DFT results

Within transition-state theory with Eckart tunneling on ωB97M-V//ωB97X-D3(BJ), the protolytic elimination of CH₃CHCH₂ from Pt(CH₂CHCH₂)₂ + HCOOH to form Pt(CH₂CHCH₂)(HCOO) in the gas phase (remark: this method missed its lab check on rates; part of the path wasn't followed, so the barrier may be higher) is found to have a high-pressure-limit log₁₀(reaction efficiency per collision) at 100 °C of -12.6, a high-pressure-limit log₁₀(reaction efficiency per collision) at 200 °C of -11.2, a high-pressure-limit log₁₀(reaction efficiency per collision) at 300 °C of -10.1 and a high-pressure-limit log₁₀(reaction efficiency per collision) at 400 °C of -9.4. Within r2SCAN, a Ga atom (bonded to 4 O; 3.30 Å from the defect) at an O vacancy (charge +2; the missing O was bonded to 1 In and 1 Ga; nearest metals In at 2.4 Å, Ga at 2.5 Å, In at 3.0 Å, Ga at 3.3 Å and Zn at 3.3 Å) in underdense amorphous InGaZnO₄ of density 4.75 g/cm³ (remark: not checked against measurements; a learned potential made the glass; includes a lasting rearrangement of the glass; without the cell's charged background, about 0.2 eV higher per unit of positive charge; with the core hole its sign may differ) is found to have an initial-state Ga 1s binding energy relative to the average for gallium in the defect-free film of 0.33 eV and an initial-state gallium 1s core-electron binding energy minus that of the same atom without the defect of -0.34 eV.